DFT results

tetragonal GdFe₂Si₂ [I4/mmm, #139]
functional: DFT (PBEsol)
net magnetic moment μ: 1.4 μB per atom

AgGaTe2 [I-42d]
functional: SOGGA
computed band gap Eg: 0.3 eV
experimental value: band gap = 1.32 eV (chalcopyrite, direct)